DFT results

With Boltzmann equation in r2SCAN+rVV10, we obtain for In4SbAs3 (P-43m) (remark: without scattering by electrons) a κ_L,max/κ_L,min at 300 K (r2SCAN, BTE) of 1.00, a smallest principal value of the lattice thermal conductivity tensor at 300 K from the Boltzmann transport equation with r²SCAN of 14.33 W/(m K) and a direction-averaged lattice thermal conductivity κ_L at 300 K from dispersion-corrected r2SCAN of 14.33 W/(m K). Calculations on InAl4Sb5 (Imm2) with HSE06 hybrid DFT yield a computed lowest direct bandgap of 1.68 eV. Calculations on BiCu₇O₁₂ (Im-3) with Boltzmann equation in r2SCAN+U yield a r2SCAN+U BTE mode-averaged phonon linewidth normalized by frequency at 300 K of 2.90 %. Calculations on the (010) face of β-LiGaO₂ with r2SCAN+rVV10 yield a surface energy γ of 1.57 J/m².